Computed values

crystal  system  theory  remark  result
CH3CH2OH* on Mo(110) with C5H5 preadsorbed at 2.3 nm⁻²  slab cell with a surface area of 1.75 nm²  optB88-vdW//rev-vdW-DF2  the same calculation in rev-vdW-DF2 missed its lab check on clean surfaces  chemisorption or physisorption energy (negative if bound) -0.88 eV
adsorbed SiCl4 on a NiSi(111) surface terminated by nickel and silicon and already carrying 1.9 acetylacetonate ligands per square nanometer  1.54 nm² cell, acac: acetylacetonate  r²SCAN+rVV10//rev-vdW-DF2  the same calculation in rev-vdW-DF2 missed its lab check on clean surfaces  chemisorption or physisorption energy (negative if bound) -0.54 eV
SiH2Cl2 adsorbed on Ru/Si-terminated CsCl-type RuSi(110) precovered with 12.3 O per nm²  slab cell with a surface area of 0.97 nm²  rev-vdW-DF2  this method missed its lab check on clean surfaces; the surface itself rearranges; it may split as it lands; the layer has a lower arrangement that the search missed; the search may have missed a lower arrangement of the layer; may include a further rebuilding of the surface  chemisorption or physisorption energy (negative if bound) -0.41 eV
CO on clean Si(111)-(2×2) with adatoms and rest atoms  adsorbed as the whole molecule, 0.65 per square nanometre  rev-vdW-DF2//r²SCAN+rVV10  the same calculation in r2SCAN+rVV10 missed its lab check; at best metastable, as a reacted form is lower in r2SCAN+rVV10  E_slab+ads − E_slab − E_ads,free -0.19 eV
Si3H8 adsorbed on a silicon-terminated NbSi2(10-12) slab precovered with 16.3 fluorine atoms per nm²  slab cell with a surface area of 1.53 nm²  rev-vdW-DF2  this method missed its lab check on clean surfaces; the surface itself rearranges; the layer rearranges into a lower form than its reference; it may split as it lands; the layer has a lower arrangement that the search missed; may include a further rebuilding of the surface  chemisorption or physisorption energy (negative if bound) -0.45 eV
SiMe3(NHSiMe3) adsorbed on hydroxylated wurtzite ZnO(0001), with 5.6 bridging OH per nm²  adsorbed as the whole molecule, 0.92 per square nanometre  r²SCAN+rVV10  not checked against measurements; the slab has an unscreened polarization field; a bond of the surface opens  E_slab+ads − E_slab − E_ads,free -1.02 eV
N adsorbed on Ge(111):Cl, one Cl per top Ge atom  coverage of 0.80 nm⁻²  HSE06-D3//r²SCAN+rVV10  not checked against measurements; a bond of the surface opens  E_slab+ads − E_slab − E_ads,free -2.50 eV; adsorption energy relative to ½ N2 2.41 eV
HCOOH adsorbed on Pt(111)  -  optB88-vdW//rev-vdW-DF2  the same calculation in rev-vdW-DF2 missed its lab check  chemisorption or physisorption energy (negative if bound) -0.64 eV; formation energy taking H2O(g), CH4(g) and H2(g) as reference states 1.26 eV
MeOH adsorbed on β-Si3N4(0001) with 6.0 Si-H and 6.0 NH per nm²  coverage 0.67 per nm², intact  r²SCAN+rVV10  not checked against measurements  E_slab+ads − E_slab − E_ads,free -0.50 eV
dicobalt hexacarbonyl tert-butylacetylene adsorbed on fluorinated rutile TiO2(110), with 5.2 terminal F and 5.2 bridging F per nm²  coverage 0.65 per nm², intact  HSE06-D3//r²SCAN+rVV10  not checked against measurements; its spin isn't that in which it was relaxed; the program warned about an electronic state; the gap nearly closes, so it's sensitive to the cell and method; depends on the slab's thickness; the surface is metastable, as it has a lower form  E_slab+ads − E_slab − E_ads,free -0.98 eV
HCOOH on Rh(211) in the presence of preadsorbed acac (1.7 ligands/nm²)  1.78 nm² cell, acac: acetylacetonate  RPBE//rev-vdW-DF2  the same calculation in rev-vdW-DF2 missed its lab check on clean surfaces  chemisorption or physisorption energy (negative if bound) -0.19 eV
Ir(Me-amd)(CO)2 adsorbed on Ir(111) precovered with 5.6 NH per nm²  1.61 nm² cell, Me-amd: N,N'-dimethylacetamidinate  RPBE//rev-vdW-DF2  the same calculation in rev-vdW-DF2 missed its lab check on clean surfaces; the layer has a lower arrangement that the search missed; the search may have missed a lower arrangement of the layer  chemisorption or physisorption energy (negative if bound) 0.50 eV
Zn(C2H5)2 adsorbed on Ru(0001) precovered with 15.7 Zn per nm²  1.02 nm² cell  r²SCAN+rVV10//rev-vdW-DF2  the same calculation in rev-vdW-DF2 missed its lab check on clean surfaces  chemisorption or physisorption energy (negative if bound) -0.78 eV
SiH4/iPr-amd-covered CoSi2(111) (Si-terminated, 1.3 iPr-amd/nm²)  1.49 nm² cell, iPr-amd: N,N'-diisopropylacetamidinate  rev-vdW-DF2  this method missed its lab check on clean surfaces  chemisorption or physisorption energy (negative if bound) -0.24 eV